At the DFT-r2SCAN level, CaMgLaWO6 (Cm) shows a density of 5.971 g/cm³, a mean distance to the nearest neighbour of 2.040 Å, a lattice constant a of 9.721 Å, a lattice constant b of 5.934 Å, a lattice constant c of 5.506 Å and a β of the conventional cell of 122.2 °.

Measurements on LiGaS2 (Pna21) find a density of 2.94 g/cm³ (calculated X-ray density). At the DFT-HSE06 level, LiGaS2 (I-42d) shows a density of 2.917 g/cm³, a mean distance to the nearest neighbour of 2.322 Å, a lattice constant a of 5.574 Å, a lattice constant c of 10.32 Å and a mean distance from the Li site to its 4 nearest neighbours of 2.428 Å.